Computed values

Within HSE06 + spin-orbit coupling, SnSb$_2$Te$_4$ (R-3m) is found to have a smallest eigenvalue of the electron effective-mass tensor of 0.065 m_e, a maximum electron effective mass m*$_e$,max over all directions of 0.66 m_e, an electron DOS mass m$_{de}$ of 0.10 m_e, an effective conduction band density of states (300 K) of 8e+17 per cm³, an effective hole mass of 0.088 m_e and a smallest eigenvalue of the hole effective mass tensor of 0.065 m_e.